DFT results

Ag2HgGeS4 (space group Pc) / r²SCAN / computed band-gap energy: 0.87 eV
rhombohedral NaS2Sm (space group R-3m) / HSEsol (remark: 4f levels left out) / computed band-gap energy: 2.98 eV